orthorhombic SrRuO3 (120) by r2SCAN meta-GGA => γ_surf 1.47 J m⁻²
Ti3NiZn2 (103) in P4mm, #99, ISPIN = 1 by r2SCAN+rVV10 => γ_surf 2.30 J m⁻²
PbTiO4 in I41md, (101) surface by r2SCAN meta-GGA => γ_surf 0.84 J m⁻²
ScZr2Sb in P42/mmc, (221) surface by r2SCAN meta-GGA => γ_surf 1.32 J m⁻²